{"compound": "monoclinic SrSnS2", "space_group": "#6", "method": "r²SCAN+rVV10", "density [g/cm³]": 4.46, "energy above competing phases [meV/atom]": 17, "cohesive energy [eV/atom]": 4.39}